DFT results

Crystal  System  Theory  Remark  Surface excess stress per side of the slab, parallel to the 5.01 Å cell axis (negative if compressive) [N/m]  Surface excess stress per side of the slab, at right angles to the 5.01 Å cell axis (negative if compressive) [N/m]  Absolute off-diagonal in-plane component of the excess stress tensor per face, with one axis along the 5.01 Å cell edge [N/m]
unsupported 8-cation-layer (101) slab cleaved from ferroelectric o-HfO2 (Pca21)  polar c axis, 2 O replaced with F (2 F per O) on each face of a 36 Å² surface cell  r²SCAN+rVV10  not checked against measurements; includes the effect of the field from its faces' net charge; it may have no barrier to the lower form; only metastable  -2.08  -1.45  0.13